DFT results

[r2SCAN with spin–orbit coupling] orthorhombic Fe5Co6Si (space group Immm): magnetic anisotropy energy density = 0.12 MJ/m³, MAE = 0.0094 meV per magnetic atom, magnetocrystalline anisotropy field μ₀H_A = 0.14 T, magnetic hardness parameter κ = 0.18, theoretical maximum energy product = 228 kJ/m³
[DFT-r2SCAN] tetragonal Y2IrSn (space group P4/mmm), 193Ir Mössbauer parameters: iridium quadrupole splitting Δ = 1.31 mm/s, Ir-site Vzz = 8.51 ×10²¹ V/m², electric field gradient asymmetry η at the iridium nucleus = 0.00
[r2SCAN with spin–orbit coupling] tetragonal MnNiPd14 (space group P4/mmm): orbital moment μL of Mn for spins parallel to the c axis = 0.014 μ_B, Mn orbital moment for magnetization along the a axis = 0.016 μ_B
[DFT-r2SCAN] orthorhombic LaPtIn (space group Pnma): Pt-site Vzz = 32.7 ×10²¹ V/m², electric field gradient asymmetry η at the platinum nucleus = 0.09
[DFT-r2SCAN] Zr2Al2O7 glass, point defect Ag_i, mean over sites, Fermi level at the valence band's top, against fcc Ag (remark: the same calculation in HSE06 failed its lab check; a learned potential made the glass): formation energy in charge state +3 = 0.06 eV, formation energy in charge state +2 = -0.05 eV, formation energy in charge state +1 = 0.09 eV, formation energy in charge state 0 = 3.47 eV, formation energy in charge state -1 = 6.57 eV
[r2SCAN with HSE06 band edges] orthorhombic Mg2InSbN4 (space group Pmn21), point defect Fe_Mg, in equilibrium with the phases into which the crystal would decompose (remark: further charges may be stable): energy of formation for net charge +4 with the electron chemical potential at the VBM = -0.35 eV, energy of formation for net charge +3 with the electron chemical potential at the VBM = -0.84 eV, energy of formation for net charge +2 with the electron chemical potential at the VBM = -1.04 eV, energy of formation for net charge +1 with the electron chemical potential at the VBM = -0.91 eV
[r2SCAN with spin–orbit coupling] trigonal BiPdSbO6 (space group P-31c) (remark: The undoped crystal's own electrons and holes change the coefficient by 10 μV/K or more up to 10¹⁸ per cm³ at 900 K, and the second set's often at heavier doping and lower temperature too. Those values hang on the gap, and on giving electrons and holes the same relaxation time. r2SCAN usually makes a gap too narrow. HSE06 gives these bands a gap of 2.10 eV): S (undoped, 600 K) = -111 μV/K
[r2SCAN with spin–orbit coupling] CIPS (CuInP2S6) (space group Cc), electron transport: (S²σ/τ)_max at T = 600 K subject to abs(S) ≥ 100 μV/K = 7.2 ×10¹⁰ W/(m K² s)
[DFT-r2SCAN] AuGa8 (space group I4/mmm), 197Au Mössbauer spectrum: gold quadrupole splitting Δ = -0.10 mm/s, Au-site Vzz = -0.96 ×10²¹ V/m², electric field gradient asymmetry η at the gold nucleus = 0.00
[DFT-r2SCAN] orthorhombic YbB2O4 (space group Pbcn), at 300 K: four-phonon share of heat-carrying phonon scattering in per cent = 10
[DFT-r2SCAN] trigonal SrSnIrO6 (space group P-31c): net magnetization = 0.00 μ_B/atom
[r2SCAN+rVV10 shifted to the HSE06 gap] orthorhombic PbOs2O2Cl6 (space group Immm): coefficient of direct absorption for 589 nm light = 90 per μm
[r2SCAN with HSE06 band edges] trigonal BaBi2O6 (space group P-31m), point defect F_O, in equilibrium with the phases into which the crystal would decompose: E_form (EF at midgap) = 0.20 eV
[r2SCAN with spin–orbit coupling] tetragonal BaCaSi (space group P4/nmm) (remark: The undoped crystal's own electrons and holes change the coefficient by 10 μV/K or more up to 10¹⁸ per cm³ at 300 K, up to 10²⁰ at 600 K and up to 10²⁰ at 900 K, and the second set's often at heavier doping and lower temperature too. Those values, of which some even have their sign reversed, hang on the gap, and on giving electrons and holes the same relaxation time. r2SCAN usually makes a gap too narrow. HSE06 gives these bands a gap of 0.44 eV): Seebeck coefficient Sc of the undoped material at 300 K = -13 μV/K
[DFT-r2SCAN] cubic Yb4Rh7As6 (space group Im-3m): magnetic moment on the ytterbium atom = 0.40 μ_B
[r2SCAN with HSE06 band edges] α-Mg2V2O7 (space group P21/c), point defect Co_Mg, site 4e at 0.15 0.12 0.46: E(+1/+2) - E_VBM = 0.75 eV, E_CBM - E(-1/0) = 0.66 eV
[DFT-r2SCAN] amorphous Al0.8Zn0.2O1.4/monolayer WS2 heterojunction (remark: a learned potential made the glass; this method failed its lab check): density of the insulating layer = 3.286 g/cm3, electronic contribution to the insulator's dielectric constant = 2.785
[DFT-r2SCAN] triclinic Ce6IrBr10 (space group P-1), 193Ir Mössbauer parameters: iridium quadrupole splitting Δ = 10.36 mm/s, Ir-site Vzz = 67.2 ×10²¹ V/m², electric field gradient asymmetry η at the iridium nucleus = 0.05
[DFT-r2SCAN] tetragonal ZrRhIr2 (space group P4/mmm): Ir-site Vzz = -6.77 ×10²¹ V/m², electric field gradient asymmetry η at the iridium nucleus = 0.47, unsigned quadrupole coupling constant (QCC) of Ir = 134 MHz, highest-frequency Ir NQR line = 69.2 MHz
[DFT-r2SCAN] tetragonal Ba2AuSn (space group P4/mmm): Au-site Vzz = 2.12 ×10²¹ V/m², electric field gradient asymmetry η at the gold nucleus = 0.00
[DFT-r2SCAN] CaAgAu2Ga (space group I-4m2): Au-site Vzz = -25.9 ×10²¹ V/m², electric field gradient asymmetry η at the gold nucleus = 0.14, unsigned quadrupole coupling constant (QCC) of Au = 342 MHz, highest-frequency Au NQR line = 172 MHz
[DFT-r2SCAN] tetragonal PdPt4Ag (space group P4/mmm): universal elastic anisotropy (AU) = 1.0
[r2SCAN with spin–orbit coupling] orthorhombic BaMn2PN (space group Cmcm): Mn orbital magnetic moment (spin quantization axis along b) = 0.002 μ_B, Mn orbital moment for magnetization along the a axis = 0.005 μ_B
[r2SCAN with HSE06 band edges] o-HfO2 (space group Pca21), point defect Ru_i (remark: further charges may be stable): E(+2/+3) - E_VBM = 1.76 eV, E_CBM - E(+2/+3) = 4.32 eV, E(+1/+2) - E_VBM = 3.49 eV, E_CBM - E(+1/+2) = 2.59 eV
[DFT-r2SCAN] tetragonal ScIrPtIn (space group I-4m2): unsigned quadrupole coupling constant (QCC) of Ir = 151 MHz, highest-frequency Ir NQR line = 75.5 MHz, Pt-site Vzz = 12.1 ×10²¹ V/m², electric field gradient asymmetry η at the platinum nucleus = 0.00
[r2SCAN+U] Bi2MnTeO8 (space group C2/m): number of electrons in occupied 6s states per Bi atom = 1.6, Bi 6s-band center vs. EF (occupied states) = -8.46 eV, number of electrons in occupied 6p states per Bi atom = 1.2, Bi 6p-band center vs. EF (occupied states) = -4.95 eV, number of electrons in occupied 3d states per Mn atom = 4.9, Mn 3d-band center vs. EF (occupied states) = -4.07 eV
[DFT-r2SCAN] CoAuSb2 (space group P-3m1), 197Au Mössbauer spectrum: gold quadrupole splitting Δ = -1.99 mm/s, Au-site Vzz = -18.8 ×10²¹ V/m², electric field gradient asymmetry η at the gold nucleus = 0.00
[DFT-r2SCAN] A15 Zr3Sn (space group Pm-3n), neutral Sn vacancy, Sn-rich (remark: ends as Zr on Sn's site beside a vacancy of Zr): ΔM_tot = -4.6 μ_B
[DFT-HSE06] hexagonal ordered RbZnAs0.5P0.5 (space group P-6m2), point defect V_Zn, site 1f at 2/3 1/3 0.5: E(-2/-1) - E_VBM = 1.09 eV, E_CBM - E(-2/-1) = 0.09 eV
[DFT-r2SCAN] orthorhombic Sr3Ir2Zn3 (space group Cmcm), 193Ir Mössbauer parameters: iridium quadrupole splitting Δ = 1.93 mm/s, Ir-site Vzz = 11.0 ×10²¹ V/m², electric field gradient asymmetry η at the iridium nucleus = 0.95
[DD-RSH-CAM] alpha-GeTe, point defect B_Ge: E(0/+1) - E_VBM = 0.35 eV, E_CBM - E(0/+1) = 0.21 eV, E(-1/0) - E_VBM = 0.53 eV, E_CBM - E(-1/0) = 0.03 eV
[r2SCAN+U+rVV10 shifted to the HSE06 gap] monoclinic Rb2VI4Cl2 (space group C2/m): coefficient of direct absorption for 589 nm light = 11 per μm